DFT results

formula  system  theory  remark  result
reaction Si2H6* → SiH3SiH2* + H* on Si-terminated PtSi(011) (axes b < a < c) precovered with 3.8 CH2CHCH2 per nm²  1.58 nm² cell  rev-vdW-DF2  the saddle has no imaginary mode on a rigid slab; the barrier may be too low, as DFT didn't follow the whole path  Si-H separation at the saddle point for the dissociating bond 1.75 Å; net Bader charge of the adsorbate at the transition state 0.12 e; ΔZPE‡ (forward) -0.01 eV
H-transfer step SiH3N(C(CH3)(NCH(CH3)2))(CH(CH3)2)* → SiH2N(C(CH3)(NCH(CH3)2))(CH(CH3)2)* + H* on the Ni/Si-terminated NiSi(010) surface (axes b < a < c)  -  rev-vdW-DF2  -  Si-H separation at the saddle point for the dissociating bond 2.08 Å; abs(ν_imag) at the TS, rigid slab 393 cm⁻¹; net Bader charge of the adsorbate at the transition state -1.09 e; ΔZPE‡ (forward) -0.04 eV
SiH3Cl* → SiH2Cl* + H* on I-precovered, Si-terminated tetragonal MoSi2(112) (5.6 I/nm²)  1.24 nm² cell  rev-vdW-DF2  the surface itself rearranges; the layer rearranges into a higher form than its reference, and a lower one may exist; the search may have missed a lower arrangement of the layer  Si-H separation at the saddle point for the dissociating bond 1.95 Å; abs(ν_imag) at the TS, rigid slab 713 cm⁻¹; net Bader charge of the adsorbate at the transition state -0.40 e; ΔZPE‡ (forward) -0.07 eV
decomposition of surface-bound SiH3F to surface-bound SiH2F and H on Si-terminated ZrSi2(021) (c < a < b)  -  rev-vdW-DF2  the barrier may be too low, as DFT didn't follow the whole path  Si-H separation at the saddle point for the dissociating bond 1.73 Å; abs(ν_imag) at the TS, rigid slab 264 cm⁻¹; net Bader charge of the adsorbate at the transition state -0.34 e; ΔZPE‡ (forward) -0.07 eV
SiH4* → SiH3* + H* on the Si-terminated TaSi2(10-12) surface with 7.9 CH3O/nm² preadsorbed  1.53 nm² cell  rev-vdW-DF2  the layer has a lower arrangement that the search missed; the surface itself rearranges; counts from the reactant's rearranged layer; the top may be too high, as its layer is in a higher form than the reactant's; the search may have missed a lower arrangement of the layer; may include a further rebuilding of the surface  Si-H separation at the saddle point for the dissociating bond 2.19 Å; abs(ν_imag) at the TS, rigid slab 311 cm⁻¹; net Bader charge of the adsorbate at the transition state -0.83 e; ΔZPE‡ (forward) -0.03 eV
SiH2Cl2* → SiHCl2* + H* on the Si-terminated NiSi2(111) surface with 5.2 CH2CHCH2/nm² preadsorbed  1.15 nm² cell  rev-vdW-DF2  the layer has a lower arrangement that the search missed; the barrier may be too high, as the path starts above the reactants' lowest state; the surface itself rearranges; the layer rearranges into a higher form than its reference, and a lower one may exist; the search may have missed a lower arrangement of the layer  Si-H separation at the saddle point for the dissociating bond 1.63 Å; abs(ν_imag) at the TS, rigid slab 328 cm⁻¹; net Bader charge of the adsorbate at the transition state -0.33 e; ΔZPE‡ (forward) -0.09 eV
H loss from Si2H6* to give SiH3SiH2* and H* on the Si-terminated (10-12) facet of NbSi2 already carrying 16.3 F adatoms per nm²  1.53 nm² cell  rev-vdW-DF2  the layer has a lower arrangement that the search missed; the surface itself rearranges; the layer rearranges into a higher form than its reference, and a lower one may exist; may include a further rebuilding of the surface  Si-H separation at the saddle point for the dissociating bond 1.79 Å; abs(ν_imag) at the TS, rigid slab 482 cm⁻¹; net Bader charge of the adsorbate at the transition state 0.02 e; ΔZPE‡ (forward) -0.07 eV